cubic GaP, potassium interstitial defect by HSE06 (remark: this charge state isn't settled) → shortest K–P bond length, q = -1 2.65 Å